Calculated properties

Compound  Symmetry  System  Method  Remark  Result
adsorbate-free Al(111)  -  gain peak (mostly the antisymmetric deformation of CH3 bonded to C; the higher in wavenumber of 2 such) in the infrared difference spectrum (after less before, reacting groups only, field normal to the surface, 20 cm-1 line width) of the step Ru(dmbd)(CO)3 → Ru(dmbd)(CO)2* + CO* (dmbd = 2,3-dimethylbutadiene), cell covering 1.1 square nanometres  r2SCAN+rVV10  not checked against measurements; the product may have lower forms  height-matched single-line IR intensity gained per simulation cell 4.3 km/mol
α-Al2O3  R-3c  interstitial Ni, neutral, 1e20 defects/cm³  PBEsol (partly with r2SCAN force constants) + T-matrix and Boltzmann transport  the same calculation in r2SCAN missed its lab check  ⟨τph-def⁻¹⟩ at 2 THz (IFC perturbation only) 4.1 ns⁻¹; ⟨τph-def⁻¹⟩ at 3 THz (IFC perturbation only) 51 ns⁻¹; ⟨τph-def⁻¹⟩ at 4 THz (IFC perturbation only) 190 ns⁻¹; ⟨τph-def⁻¹⟩ at 6 THz (IFC perturbation only) 140 ns⁻¹; ⟨τph-def⁻¹⟩ at 8 THz (IFC perturbation only) 150 ns⁻¹; ⟨τph-def⁻¹⟩ at 12 THz (IFC perturbation only) 170 ns⁻¹
W  Pm-3n  Ag migration by the interstitial mechanism  optB86b-vdW on r2SCAN geometries  not checked against measurements; activation energies built on it missed their lab check  migration energy for three-dimensional diffusion 0.43 eV
amorphous In-Zn oxide (In:Zn = 1:3)  -  O atom (bonded to 1 In and 3 Zn; 3.54 Å from the defect) at an O vacancy holding one H (charge -1; as H on metal; the missing O was bonded to 1 In and 3 Zn; nearest metals In at 1.5 Å, Zn at 1.8 Å, Zn at 1.9 Å, Zn at 2.2 Å and In at 3.3 Å)  LAK on r2SCAN geometries  such values missed their lab check; a learned potential made the glass; it may ionize in a larger cell; metals trap two of the electrons, and in HSE06 such forms are almost never as stable as charge +1  ¹⁷O quadrupole coupling constant (C_Q) -1.33 MHz
slab of Si(111) whose top-layer atoms are each capped with one H  -  etch step (*Si)Ge(OH)3 + H(g) → *Si• + GeH(OH)3(g) (H• breaking the last Ge-Si back bond, from the Ge side), computational cell spanning 1.15 nm² in the surface plane  r2SCAN+rVV10  -  Δμ⊥ per cell (outward positive, post-step minus pre-step surface, any gas product gone) 0.07 e Å
3C-silicon carbide  F-43m  Sn substitutional on C, 1 × 10^20 defects per cm^3, each with charge +2 and 2 unpaired electrons, no phonon scattering by free carriers  r2SCAN + T-matrix and Boltzmann transport  this method missed its lab check on dopants that give free carriers; leaves out scattering by the defect's spin or reorientation; may not be converged in the phonon mesh; rough, as its electronic state depends on the k-points  κ_lat at 300 K with the defects modeled as pure mass disorder 195 W m⁻¹ K⁻¹
wurtzite GaN  P63mc  Cd on Ga's site next to Sn on Ga's site, charge +1, spin 1/2, about Cs symmetry, nucleus: Ga with 4 N at 1.93 to 1.95 Å, 1.95 Å from the atom with the most spin  hybrid DFT (HSE06)  the isotropic part lacks core polarization  smallest-magnitude principal value of the ⁶⁹Ga hyperfine tensor -88.0 MHz; intermediate-magnitude principal value of the ⁶⁹Ga hyperfine tensor -92.1 MHz; gallium-69 hyperfine parameter along the principal axis of strongest coupling -92.4 MHz
PtAl2  Fm-3m  V migration by the vacancy mechanism, on Al's site, paired with a vacancy of Al  optB86b-vdW on r2SCAN geometries  not checked against measurements; activation energies built on it missed their lab check  migration energy for three-dimensional diffusion 0.97 eV; E_saddle,max (solute hops) − E_min (solute–vacancy pair) 0.96 eV
monoclinic HfO2(001) on amorphous SiO2  -  interstitial H (charge +1; 3.3 Å into the amorphous SiO2 from the interface; nearest its centre are H at 0.0 Å, O at 1.0 Å and O at 2.2 Å) in a stack  PBEsol on HSE06 geometries  atoms' shifts narrowly missed their lab check; one small model of the interface  initial-state Si 2p binding energy shift due to the defect, for a single atom 3.7 Å from the defect centre 0.71 eV; initial-state O 1s binding energy shift due to the defect, for a single atom 3.8 Å from the defect centre 0.32 eV; initial-state O 1s binding energy shift due to the defect, for a single atom 4.0 Å from the defect centre 0.42 eV; initial-state Si 2p binding energy shift due to the defect, for a single atom 4.1 Å from the defect centre 0.26 eV
a Ge dangling bond (backed by three Ge) near the interface of GeO2 on Ge(110)  -  0.9 Å into the Ge from interface 1, total charge 0, reaction: Ge• + H2 → Ge-H + H  LC-ωPBE  one path at one site in one model; the released atom ends up bonded, not free; may include a change elsewhere in the stack; not checked against measurements  activation energy of the forward reaction 1.41 eV; activation energy for the reverse reaction, Ea,r 1.54 eV; reaction energy -0.12 eV
a regular Si-Si bond with added OH near the interface of Si4O5N2 on Si(001)  -  1.0 Å into the Si from interface 1  DFT (r2SCAN)  one site in one model; this method missed its lab check  O-H bond length, charge state +1 1.007 angstrom; harmonic O-H stretch frequency at charge +1 2930 cm^-1; anharmonic oxygen-hydrogen stretching wavenumber, charge +1 2484 cm^-1; harmonic ν(O-D) at q = +1 2133 cm^-1; ν_anh(O-D), charge +1 1906 cm^-1
hydroxylated α-cristobalite SiO2(101) (single silanols, 4.9 OH/nm²)  -  C atom (bonded to 3 H and C; one of 10 alike) of intact adsorbed Sr(C5Me5)2, coverage = 0.61/nm2  r2SCAN ΔSCF on r2SCAN+rVV10 geometries  its lab check passed, but had no case like this; at best metastable, as a reacted form is lower  C 1s binding energy (referenced to the vacuum level of the adsorbate-free surface, calibrated to one measured line) 289.12 eV
additional N atom in a-Ta50Si20N30  -  one amorphous cell, energetically most favourable site, Ta 2.08 Å, Ta 2.09 Å, Ta 2.12 Å, Ta 2.14 Å, Ta 2.15 Å nearby  DFT (r2SCAN)  a learned potential made the glass  net Bader charge of the nitrogen atom -1.67 e; approximate partial volume of N 5.1 Å3; largest displacement magnitude among host atoms (on Ta) 0.28 angstrom
Hf(HF)NF3 adsorbed on the Hf/N-terminated HfN(100) surface  -  -  rev-vdW-DF2  this method missed its lab check  ΔE_form (ref. Hf(s), HF(g), NH3(g), H2(g)) -9.07 eV
gaseous CF3OCHF2  -  name: difluoromethyl trifluoromethyl ether  G0W0@ωB97X-D3(BJ)//ωB97X-D3(BJ)  -  electron binding energy of occupied level 1, numbered downward from the highest with degenerate levels taken together 14.0 eV; electron binding energy of occupied level 2, numbered downward from the highest with degenerate levels taken together 14.7 eV; electron binding energy of occupied level 3, numbered downward from the highest with degenerate levels taken together 15.9 eV; electron binding energy of occupied level 4, numbered downward from the highest with degenerate levels taken together 16.3 eV; electron binding energy of occupied level 5, numbered downward from the highest with degenerate levels taken together 16.9 eV; electron binding energy of occupied level 6, numbered downward from the highest with degenerate levels taken together 17.9 eV
SiI2 on Ni-terminated δ-Ni2Si(100) (b < a < c setting) with 13.4 Si nm⁻² preadsorbed  -  1.05 nm² of surface per periodic cell  RPBE//rev-vdW-DF2  the same calculation in rev-vdW-DF2 missed its lab check on clean surfaces; the surface itself rearranges; a bond is so stretched that an adsorbate may be little more than its pieces; the clean surface was searched harder than the layer  change in adsorption energy relative to the clean surface (positive = weaker binding) 0.98 eV